Calculated properties

| compound | case | method | remark | result |
|---|---|---|---|---|
| otherwise H-passivated Si(110) surface | reaction Si2H6(g) → Si2H5* + H* (dissociative adsorption) at two top atoms that surface each other across a trough (bare Si and bare Si), 1.25 nm² surface cell | r2SCAN+rVV10 | not checked against measurements | reactant adsorption energy (negative if bound) -0.26 eV; reaction energy relative to the separated reactants -2.46 eV |
| (101)-oriented alpha-cristobalite SiO₂ with a silanol number of 4.9 OH/nm2 (all single silanols) | reaction O-SiH2I* + NH2 → O-SiHI* + NH3 (hydrogen abstraction by a radical; following O-H* + SiH2I2 → O-SiH2I* + HI; the grafted Si is bonded to one O of the surface), 1.63 nm² supercell | rev-vdW-DF2//r2SCAN+rVV10 | not checked against measurements; no other adsorption site was searched | E_ads before reaction (negative = bound) -0.60 eV |